Calculated properties

Calculations on hexagonal Zr2S (space group P63/mmc) (uniaxial strain ε = -0.75% along [0001]) with DFT-r2SCAN yield a mean transverse strain of 0.217 %.
Calculations on chalcopyrite silver aluminum selenide (uniaxial strain ε = -1% along [001]) with DFT-r2SCAN yield a mean transverse strain of 0.393 %.
Calculations on laitakarite (Bi4Se3) (space group R-3m) (uniaxial strain ε = -4.5% along [1-100]) with r2SCAN+D3(BJ) yield a mean transverse strain of 1.911 %.
With DFT-HSE06, we obtain for tetragonal MgInBr2Cl (space group P4/mmm) (uniaxial strain ε = +3% along [110]) a mean transverse strain of -0.760 %.
With DFT-r2SCAN, we obtain for tetragonal Pt5GaP (space group P4/mmm) (uniaxial strain ε = -3% along [110]) a mean transverse strain of 0.874 %.
Calculations on wurtzite ZnS (space group P63mc) (+2.25% uniaxial strain along [1-100]) with DFT-r2SCAN yield a mean transverse strain of -0.627 %.
With DFT-r2SCAN, we obtain for hexagonal HfCuSn (space group P63mc) (uniaxial strain ε = -2% along [1-100]) a mean transverse strain of 0.624 %.
With DFT-r2SCAN, we obtain for tetragonal ordered Sc0.75In0.25N (space group I4/mmm) (uniaxial strain ε = -1% along [001]) a mean transverse strain of 0.263 %.
Calculations on rhombohedral In7P2As2Sb3 (space group R3m) (uniaxial strain ε = -2.4% along [0001]) with DFT-r2SCAN yield a mean transverse strain of 0.594 %.
Calculations on rhombohedral lanthanum aluminate (uniaxial strain ε = -1.6% along [0001]) with DFT-r2SCAN yield a mean transverse strain of 0.314 %.
With DFT-r2SCAN, we obtain for tetragonal ordered Zn0.5Cd0.5O (space group P4/mmm) (uniaxial strain ε = +2.4% along [001]) a mean transverse strain of -0.788 %.
Calculations on α-tungsten trioxide (space group P4/ncc) (uniaxial strain ε = +1.5% along [110]) with DFT-r2SCAN yield a mean transverse strain of 0.204 %.
Calculations on Sn2Ge2SSe3 (space group R3m) (+1.5% uniaxial strain along [11-20]) with DFT-r2SCAN yield a mean transverse strain of -0.716 %.
Calculations on tetragonal Hf2MnRh (space group P4/mmm) (uniaxial strain ε = +0.8% along [110]) with DFT-r2SCAN yield a mean transverse strain of -0.245 %.
Calculations on rhombohedral Zn5S2SeTe2 (space group R3m) (uniaxial strain ε = +1% along [1-100]) with DFT-HSE06 yield a mean transverse strain of -0.272 %.
With DFT-r2SCAN, we obtain for 211 MAX phase vanadium aluminum carbide (uniaxial strain ε = +1.5% along [1-100]) a mean transverse strain of -0.310 %.
Calculations on rhombohedral BaNi3 (space group R-3m) (uniaxial strain ε = -2% along [0001]) with DFT-r2SCAN yield a mean transverse strain of 0.183 %.
With DFT-r2SCAN, we obtain for tetragonal Rh5Ni (space group P4/mmm) (uniaxial strain ε = -2% along [001]) a mean transverse strain of 0.690 %.
Calculations on trigonal Sn3Se4Te2 (space group P-3m1) (uniaxial strain ε = +1.6% along [11-20]) with r2SCAN+D3(BJ) yield a mean transverse strain of -0.523 %.
Calculations on rhombohedral PdPt2Sb2 (space group R-3m) (uniaxial strain ε = +1% along [1-100]) with DFT-r2SCAN yield a mean transverse strain of -0.411 %.
With DFT-r2SCAN, we obtain for PbB2SnO6 (space group R-3) (+2% uniaxial strain along [0001]) a mean transverse strain of -0.500 %.
Calculations on tetragonal ZrGeSb (space group P4/nmm) (uniaxial strain ε = +1% along [001]) with DFT-r2SCAN yield a mean transverse strain of -0.213 %.
With DFT-HSE06, we obtain for tetragonal BeCdGe2As4 (space group I-4) (uniaxial strain ε = +1% along [001]) a mean transverse strain of -0.306 %.
With DFT-HSE06, we obtain for rhombohedral ZnCrF6 (space group R-3) (uniaxial strain ε = +2.4% along [0001]) a mean transverse strain of -1.167 %.